DFT results

HSE06 hybrid DFT predicts that the arsenic vacancy (V_As) close to the interface of gallium-terminated GaAs(001) with Al2O3 (IF 1, upper cation-terminated (001) GaAs face against Al2O3, depth 4.7 Å in GaAs, NN: 4 Ga) (remark: one site in one model; this method missed its lab check; includes rebonding) has an offset ΔQ of the potential energy minima in the configuration coordinate diagram, +1/-1 of 17.3 amu^½ Å.

r²SCAN on r²SCAN+rVV10 geometries predicts that 2H-MoS2:Sn (P63/mmc, [Sn] = 7.7×10²⁰ cm⁻³, 4.17% of Mo sites) (bulk van der Waals crystal, ordered neutral dopants, lattice fixed at undoped-host r2SCAN+rVV10 values, mm2 (C2v) site, without spin-orbit coupling) (remark: not checked against measurements; another form is close in energy, and other methods may prefer it; its carriers are neither clearly free nor bound; the valence band edge is ill-defined) has a calculated mean energy of the in-gap dopant band (minority spin, VBM = 0) of 0.19 eV, a calculated bottom of the in-gap minority-spin impurity band, measured from the valence band maximum of 0.09 eV, a calculated E_top − E_VBM of the minority-spin in-gap impurity band of 0.25 eV, a minority-spin in-gap impurity band filling of 0.0 %, a Sn-projected weight of the in-gap impurity band (minority spin) of 4 % and a contribution of the atoms neighboring Sn to the minority-spin in-gap impurity band of 5 %.